Simulation summary

According to rSCAN, Ti<sub>2</sub>PbCaO<sub>6</sub> (space group Imm2) has a directionally averaged hole effective mass (harmonic mean) of 1.371 m0.
At the DFT (PBE) level, ordered Ge<sub>0.25</sub>Si<sub>0.75</sub>O<sub>2</sub> (space group P312) (50% unlike-species pairs, P312 ordering) (remark: doubtful: it includes the strain energy of another functional's geometry) shows a ΔE<sub>f</sub> of -2.46 eV atom⁻¹.